Calculated properties

According to r2SCAN+U, Sr2MnO4 in I4/mmm has a mean Bader basin volume V_Bader of Sr of 15.8 Å3, a mean Bader basin volume V_Bader of Mn of 6.5 Å3 and a mean Bader basin volume V_Bader of O of 12.9 Å3.